{"formula": "orthorhombic ordered CaS0.25Se0.75", "sg": "Cmmm", "xc": "hybrid DFT (HSE06)", "theoretical E_gap [eV]": 3.06}
{"formula": "monoclinic Bi3SbS4F4", "sg": "Pm", "xc": "PET-MAD-S 1.6+D3(BJ) (machine-learned potential)", "formation enthalpy [eV/atom]": -1.44}
{"formula": "KNa2Au3SbAs", "sg": "R3m", "xc": "DFT (r2SCAN)", "theoretical direct gap E_g,dir [eV]": 0.546}
{"formula": "trigonal CaGeSeO6", "sg": "P312", "xc": "DFT (LDA)", "remark": "doubtful", "hole effective mass m_h* harmonically averaged over directions [m_e]": 5.605}
{"formula": "monoclinic Cu2Ca2Ge2C", "sg": "C2/m", "xc": "DFT-PBEsol", "remark": "without LO-TO splitting", "highest phonon wavenumber at q = 0 (without LO–TO splitting) [cm-1]": 778}
{"formula": "rhombohedral BiKSTe", "sg": "R3m", "xc": "hybrid DFT (HSE06)", "theoretical E_gap [eV]": 2.01}
{"formula": "orthorhombic As2OS2", "sg": "Cmc21", "xc": "MACE-MPA-0+D3(BJ) (machine-learned potential)", "volume per atom [A^3/atom]": 19.1}
{"formula": "trigonal TiTaSiC3", "sg": "P3m1", "xc": "LDA (VWN)", "theoretical E_gap [eV]": 0.00}
{"formula": "tetragonal Sn4NiIr", "sg": "P4/mmm", "xc": "DFT-PBEsol", "(ρλ)_ab [10⁻¹⁶ Ω m²]": 15.20, "c-axis resistivity scaling figure of merit (ρ_0λ) [10⁻¹⁶ Ω m²]": 20.40, "ν_H": 0.326, "polycrystalline P-wave velocity [km/s]": 4.170, "shear sound speed (polycrystalline) [km/s]": 2.119, "θ_D from the mean sound velocity [K]": 258.2}
{"formula": "tetragonal GaYLi2Te4", "sg": "I-4", "xc": "PET-OMat-S (machine-learned potential)", "formation enthalpy [eV/atom]": -0.86}
{"formula": "orthorhombic ordered Ga0.2Al0.8P0.2As0.8", "sg": "Imm2", "case": "pressurized to 1.5 GPa", "xc": "DFT (r2SCAN)", "cell parameter a [Å]": 3.962, "lattice parameter b [Å]": 19.80, "lattice parameter c [Å]": 5.595, "density ρ [g/cm³]": 3.846, "mean distance to the closest neighbouring atom [Å]": 2.408, "distance from gallium to the closest atom in its first coordination shell [Å]": 2.386}
{"formula": "SrCaCl2Br2", "sg": "P-1", "xc": "DFT (r2SCAN)", "remark": "without LO-TO splitting", "highest phonon wavenumber at q = 0 (without LO–TO splitting) [cm-1]": 221}
{"formula": "NbRhCu4", "sg": "F-43m", "xc": "DFT (r2SCAN)", "average DOS within approximately ±0.2 eV of the Fermi level [states/eV per atom]": 0.292}
{"formula": "tetragonal InV2", "sg": "I4/mmm", "case": "(001) biaxial strain, ε = -2%", "xc": "N12", "remark": "without LO-TO splitting", "highest phonon wavenumber at q = 0 (without LO–TO splitting) [cm-1]": 301}
{"formula": "rhombohedral ordered Mg0.25Cd0.75S0.5Se0.5", "sg": "R3m", "case": "pressurized to 6 GPa", "xc": "DFT-PBEsol", "lowest zone-centre optic mode frequency (negative when imaginary) [cm-1]": 16.53}
{"formula": "monoclinic Li2NaI3Br6", "sg": "C2/m", "xc": "PET-OMat-S (machine-learned potential)", "formation enthalpy [eV/atom]": -0.95}
{"formula": "tetragonal In2NiAgAu2", "sg": "P-4m2", "xc": "PET-OMat-S (machine-learned potential)", "remark": "without LO-TO splitting", "highest phonon wavenumber at q = 0 (without LO–TO splitting) [cm-1]": 161}
{"formula": "LaGeNO2", "sg": "Imma", "xc": "MACE-MPA-0+D3(BJ) (machine-learned potential)", "formation enthalpy [eV/atom]": -2.04}
{"formula": "MgZnO2", "sg": "P-4m2", "case": "-4.5% biaxial strain in the (001) plane, other dimensions held", "xc": "TASK", "theoretical E_gap [eV]": 3.39, "lab value": "Mg0.5Zn0.5O (alloy): band gap 4.5 eV (film, metastable solid solution)"}
{"formula": "YbAgRuSi2", "sg": "F222", "xc": "DFT (r2SCAN)", "remark": "doubtful", "volume per atom [A^3/atom]": 17.1}
{"formula": "rhombohedral Be4HgSe2Te3", "sg": "R3m", "xc": "hybrid DFT (HSE06)", "conduction-band effective mass [m_e]": 0.44}
{"formula": "monoclinic AsFCl2", "sg": "Cm", "case": "pressurized to 4.5 GPa", "xc": "rVV10", "volume per atom [A^3/atom]": 20.3}
{"formula": "tetragonal ZnY6GeN8", "sg": "P-42m", "xc": "DFT-PBEsol", "θ_D from the mean sound velocity [K]": 316.6}
{"formula": "cubic W2MoTa", "sg": "Fm-3m", "xc": "mBEEF", "formation enthalpy [eV/atom]": -0.09}
{"formula": "tetragonal Al2Ru", "sg": "I4/mmm", "case": "-0.75% axial strain in the [110] direction", "xc": "DFT (r2SCAN)", "volume per atom [A^3/atom]": 13.7}
{"formula": "orthorhombic AlZrSb2", "sg": "Amm2", "xc": "DFT (r2SCAN)", "volume per atom [A^3/atom]": 23.0}
{"formula": "tetragonal ordered Mg0.2Cd0.8O", "sg": "I-4", "case": "-0.75% axial strain in the [001] direction", "xc": "MACE-MPA-0 (machine-learned potential)", "energy relative to the unstrained structure [meV atom⁻¹]": 0.089, "axial stress under uniaxial loading (tensile positive) [GPa]": -0.234}
{"formula": "hexagonal ScSeH", "sg": "P-6m2", "xc": "hybrid DFT (HSE06)", "theoretical direct gap E_g,dir [eV]": 1.498, "hole effective mass m_h* harmonically averaged over directions [m_e]": 0.147, "polycrystalline shear modulus in the Voigt-Reuss-Hill approximation [GPa]": 78.03, "VRH Young's modulus [GPa]": 185.9, "second-order elastic constant C11 [GPa]": 202.5, "second-order elastic constant C12 [GPa]": 57.80}
{"formula": "monoclinic ordered Cs0.25Rb1.75Te", "sg": "Pm", "xc": "DFT (r2SCAN)", "average high-frequency dielectric constant": 3.663, "direction-averaged n(0)": 1.914}
{"formula": "orthorhombic ZnCaSrAs2", "sg": "Cmc21", "case": "(100) biaxial strain, ε = +0.8%", "xc": "hybrid DFT (HSE06)", "largest As–ligand distance in the first coordination shell [Å]": 3.212, "strain along the (100) plane normal [%]": -0.414}
{"formula": "YAgCuSi2", "sg": "I-4m2", "xc": "DFT-PBEsol", "volume per atom [A^3/atom]": 16.6}
{"formula": "Ba2Te2Se3S", "sg": "Fmm2", "xc": "hybrid DFT (HSE06)", "volume per atom [A^3/atom]": 30.9}